Simulation summary

Formula & Symmetry & System & Functional & Remark & Top optical phonon [cm⁻¹] \\
\hline
Cs₃SO₄Cl & P4̄3m & - & GGA-PBEsol & without LO-TO splitting & 1028 \\
ScMnAsO & P4/nmm & +1% biaxial strain in (001), no Poisson relaxation & r²SCAN & without LO-TO splitting & 498 \\
KIF₂ & P6₃/mmc & -1.5% isotropic strain within the (101̄0) plane & HSEsol & without LO-TO splitting & 494 \\
ordered Sr₀.₅Ca₀.₅Cu & Fm3̄m & - & LDA & without LO-TO splitting & 179 \\
HfZrIn & P4/nmm & -2.4% isotropic strain within the (110) plane & r²SCAN & without LO-TO splitting & 206 \\
Ti3W2 & R-3m & - & HSE & without LO-TO splitting & 256 \\
ScPdNiGa & F-43m & - & r²SCAN & without LO-TO splitting & 256 \\
GeSi4C & Cm & - & PET-OMAD-S (machine-learned potential) & without LO-TO splitting & 717 \\
ordered Ta₀.₅Nb₀.₅PO₅ & Amm2 & - & SevenNet-0 (machine-learned potential) & without LO-TO splitting & 1026 \\
ordered CdS₀.₅Te₀.₅ & R3̄m & at a pressure of 2 GPa & LDA & without LO-TO splitting & 205 \\
Ta3W2V & P4/mmm & - & GGA-PBEsol & without LO-TO splitting & 241 \\
Cd2Hg2ZnTe5 & R3m & - & PET-OMat-S (machine-learned potential) & without LO-TO splitting & 169 \\